1. Zn$_{3}$V$_{2}$O$_{8}$ [C2/m]: r²SCAN+U bulk modulus B$_{0}$ 141 GPa; vs measured: Zn3V2O8 (kagome staircase, orthorhombic, Cmce): bulk modulus 120 GPa (XRD under pressure)
2. skutterudite Co2Ge3S3 [R-3]: r2SCAN bulk modulus B$_{0}$ 119 GPa
3. Bi$_{4}$Te$_{3}$ [R$\bar{3}$m]: r²SCAN+rVV10 bulk modulus B$_{0}$ 33 GPa
4. ScCoP [Pnma]: r2SCAN bulk modulus B$_{0}$ 154 GPa